First-principles data

Formula	Case	Functional	Remark	Net Rh growth per cycle (100 °C) [atoms/nm²]	Net Rh growth per cycle (200 °C) [atoms/nm²]	Net Rh growth per cycle (300 °C) [atoms/nm²]	Net Rh growth per cycle (400 °C) [atoms/nm²]
thermal ALD of Rh on Rh(111) from Rh(C2H4)2Cp, then H2O	doses: 10 Pa for 2 s then 100 Pa for 10 s, with 5 s purges	a mean-field microkinetic model on RPBE//rev-vdW-DF2 (worse than guessing on published processes)	this model missed its lab check; the model has no sink for the precursor's carbon, so any that stays limits growth; no growth of Rh; that may be false, as this functional puts deposition too far uphill	0.00	0.00	0.00	0.00